Calculated properties

With r2SCAN, we obtain for Y2In intermetallic (P6_3/mmc, #194) (+2.4% uniaxial strain along [1-100]) a lowest zone-centre optic mode frequency (negative when imaginary) of 68.55 cm⁻¹.
With r2SCAN+D3(BJ), we obtain for Se4Sn2TaTe2 (C2/m, #12) (-1% biaxial strain in the (001) plane) a lowest zone-centre optic mode frequency (negative when imaginary) of -41.01 cm⁻¹.
Calculations on Ti2RhPtIn2 intermetallic (P-6m2, #187) with PBEsol yield a lowest zone-centre optic mode frequency (negative when imaginary) of 33.48 cm⁻¹.
With optB88-vdW, we obtain for Br2GeI (C2/m, #12) (at 2 GPa) a lowest zone-centre optic mode frequency (negative when imaginary) of 25.39 cm⁻¹.
Calculations on rhombohedral BaBiO3 (R-3) (+1.6% uniaxial strain along [0001]) with r2SCAN yield a lowest zone-centre optic mode frequency (negative when imaginary) of -44.17 cm⁻¹.
Calculations on HfWS2Te2 (P-6m2) with LDA yield a lowest zone-centre optic mode frequency (negative when imaginary) of 25.89 cm⁻¹.
Calculations on the copper hafnium antimonide CuHf2Sb3 (P-4m2, #115) with PBEsol yield a lowest zone-centre optic mode frequency (negative when imaginary) of 62.90 cm⁻¹.
With HSE06, we obtain for the scandium gallium nitride ScGaN2 (P2/m, #10) (-2.4% biaxial strain in the (100) plane) a lowest zone-centre optic mode frequency (negative when imaginary) of 97.74 cm⁻¹.